First-principles data

HISS predicts that Sr2WCO6 in P-1 has a calculated energy band gap of 3.31 eV.

PET-OMat-S (machine-learned potential) gives WV$_{3}$Si$_{3}$Ge in Pm a lowest optical-branch frequency at the BZ center (negative for an imaginary mode) of 113.2 cm-1.

HSE06 predicts that VTaNb in I4mm (remark: without LO-TO splitting) has a top zone-centre optical mode of 215 cm-1.

r2SCAN+D3(BJ) gives Zn$_{8}$SnGe$_{3}$O$_{16}$ in Cm (remark: doubtful) a hole effective mass (harmonic mean over directions) of 1.225 mₑ.

GGA-PBEsol gives Fr$_{2}$Na$_{3}$Br$_{5}$ in C2/m an isotropic shear modulus μ (Hill approximation) of 7.32 GPa, a Young's modulus E in the Hill approximation of 19.04 GPa, a Poisson's ratio (Voigt–Reuss–Hill average) of 0.301, a longitudinal wave speed c$_{L}$ in a polycrystal of 2.437 km s⁻¹, a polycrystalline transverse sound velocity of 1.300 km s⁻¹ and a Debye temperature from elastic constants of 132.1 K.

GGA-PBEsol gives ZrMoSiGe in Pmm2 (same cell size and shape as TiMoSiGe) a mean density of states in a window of roughly ±0.2 eV centred on E$_{F}$ of 0.525 states/eV per atom.

GGA-PBEsol predicts that CdAl$_{4}$P$_{4}$Te in R3m (uniaxial strain ε = -1% along [11$\bar{2}$0]) (remark: without LO-TO splitting) has a top zone-centre optical mode of 443 cm-1.

HSE06 gives K$_{5}$AuBr$_{4}$ in C2/m a calculated energy band gap of 3.99 eV.

HSE06 gives TiMoSiGe in Pmm2 an enthalpy of formation of -0.30 eV/atom.

r²SCAN gives VCuNi in P-6m2 a calculated density of 8.207 g/cm3, an average nearest-neighbor distance ⟨d$_{NN}$⟩ of 2.381 Å, a lattice constant a of 4.077 Å, a unit-cell parameter c of 2.434 Å and an average of the 14 shortest interatomic distances from the Cu site of 2.619 Å.

PET-MAD-S 1.6 (machine-learned potential) gives Al2Nb4MoW5 in Cm an isotropic shear modulus μ (Hill approximation) of 73.76 GPa, a Young's modulus E in the Hill approximation of 196.1 GPa, a largest normal-mode wavenumber at the simulation cell's Brillouin-zone center of 326.6 cm-1, a mixing enthalpy with respect to Cmmm AlNb$_{2}$Mo$_{3}$ and Cmmm AlNb$_{2}$W$_{3}$ of 4.626 meV atom⁻¹, a Poisson's ratio (Voigt–Reuss–Hill average) of 0.329 and a longitudinal wave speed c$_{L}$ in a polycrystal of 4.863 km s⁻¹.

r2SCAN+D3(BJ) predicts that Zn$_{4}$STe$_{3}$ in P3m1 has an enthalpy of formation of -0.59 eV/atom.

vdW-DF-cx gives Ti$_{2}$NiAg in P4/mmm (remark: doubtful: it includes the strain energy of another functional's geometry) an enthalpy of formation of -0.15 eV/atom.

HSE06 gives Li$_{2}$CrOCl$_{5}$ in Cm a calculated energy band gap of 2.62 eV.

r²SCAN predicts that TaCoGe in P4/nmm (uniaxial strain ε = -0.75% along [001]) has a cell volume per atom of 13.9 Å3/atom.

r2SCAN+SOC gives InGaAsBi in P3m1 a cell volume per atom of 30.3 Å3/atom.

r²SCAN gives LiInTe$_{2}$ in P$\bar{3}$m1 (P = 6 GPa) a lowest optical-branch frequency at the BZ center (negative for an imaginary mode) of 102.9 cm-1.

r²SCAN gives Pb4P2IBr in P2/m (remark: without LO-TO splitting) a top zone-centre optical mode of 239 cm-1.

r²SCAN gives Sn$_{3}$Ge$_{5}$ in P$\bar{4}$m2 (biaxial ε$_{∥}$ = -0.75%, (110) plane) a mean density of states in a window of roughly ±0.2 eV centred on E$_{F}$ of 0.028 states/eV per atom, an E$_{strain}$ of 0.989 meV atom⁻¹ and an average in-plane stress (σ$_{xx}$ + σ$_{yy}$)/2 (tensile > 0) of -0.784 GPa.

optPBE-vdW gives NbVAu2 in P4/mmm a calculated energy band gap of 0.00 eV.

PBE0 gives Na$_{2}$SrMgBi$_{2}$ in P$\bar{4}$m2 a calculated E$_{g}$ (direct) of 1.297 eV.

HSE06 gives NbPt$_{2}$Cu in P4/mmm an enthalpy of formation of -0.36 eV/atom.

r²SCAN predicts that B19 VPt has a distance from Pt to its farthest first-shell neighbor of 2.785 Å.

r²SCAN gives NiTa$_{2}$O$_{6}$ in P4$_{2}$/mnm a net magnetization of 0.22 Bohr magnetons per atom.